DFT results

Q: What does DFT-r2SCAN give for Ag5 La6 Ru1 in Cmmm, no. 65?
A: The per-atom electron population of the occupied La(5d) states is 2.3, the occupied La 5d band center relative to the Fermi level is -1.77 eV, the per-atom electron population of the occupied La(4f) states is 0.2, the occupied La 4f band center relative to the Fermi level is -1.54 eV, the per-atom electron population of the occupied Ru(4d) states is 7.4 and the occupied Ru 4d band center relative to the Fermi level is -1.73 eV.

Q: What does r2SCAN+rVV10 shifted to the HSE06 gap give for F1 Ga1 S1 in P3m1, no. 156?
A: The n∞ is 1.98, the electronic part of the relative permittivity (εel) is 3.90, the refractive index n (λ = 589 nm) is 2.03, the long-wavelength birefringence is 0.276, the optical anisotropy Δn (589 nm) is 0.315 and the Abbe coefficient is 24.